Compound & Case & Method & Remark & Energy of the uncleaved crystal above the bulk monoclinic phase (space group P21/c) [meV per cation] \\
\hline
T-phase (P42/nmc) HfO2 (112) film with 8 layers of metal ions and vacuum on both sides & indexed with a = 3.6 Å, b = 3.6 Å, c = 5.2 Å, coverage of 1 HF per 36 Å² on each surface & LDA on r²SCAN+rVV10 geometries & not checked against measurements & 114.6 \\
T-phase (P42/nmc) Hf0.5Zr0.5O2 (101) film with 5 layers of metal ions and vacuum on both sides & indices based on a 3.6 × 3.6 × 5.2 Å unit cell, layered Hf/Zr ordering, 3 adsorbed HCl per face, 45 Å² surface cell & r²SCAN on r²SCAN+rVV10 geometries & not checked against measurements & 114.1 \\
unsupported (111) nanosheet comprising 5 cationic layers of c-ZrO2 (Fm-3m) & in-plane lattice relaxed, with areas as cut, bare, held to its symmetry & LDA on r²SCAN+rVV10 geometries & not checked against measurements & 94.9 \\